{"formula": "Zr8N5", "sg": "P-4m2", "xc": "r2SCAN meta-GGA", "density [g/cm³]": 6.82, "energy above competing phases [meV/atom]": 31, "cohesive energy [eV/atom]": 6.87, "states at Fermi level [per eV per atom]": 0.44}
{"formula": "hexagonal U₂Ga₃Al", "sg": "P6̄m2, no. 187", "xc": "r2SCAN meta-GGA", "largest atomic moment [μB]": 2.55, "magnetisation [T]": 0.00, "size of the spin polarisation at Fermi level [%]": 0.00}
{"formula": "hexagonal NdCdGa", "sg": "P6̄2m, no. 189", "xc": "r2SCAN meta-GGA", "bulk modulus [GPa]": 68}
{"formula": "cubic Ca₃CdTe₄", "sg": "P4̄3m, no. 215", "xc": "r2SCAN+rVV10", "bulk modulus [GPa]": 31}
{"formula": "Y6N5", "sg": "C2/m", "case": "(131) surface", "xc": "r2SCAN meta-GGA", "work function [eV]": 2.24}
{"formula": "cubic Ti₄WIr₃", "sg": "Im3̄m, no. 229", "xc": "r2SCAN meta-GGA", "remark": "the magnetic order is undecided", "largest atomic moment [μB]": 0.13, "magnetisation [T]": 0.04, "size of the spin polarisation at Fermi level [%]": 16, "lead of parallel spins over the best other order [meV per magnetic atom]": 1}
{"formula": "GeSCl2", "sg": "Pnna", "xc": "HSE06 hybrid DFT", "calculated band gap [eV]": 4.42}
{"formula": "rhombohedral Ba₂BiIrO₆", "sg": "R3̄, no. 148", "xc": "r2SCAN meta-GGA", "volume [Å³/atom]": 15.3}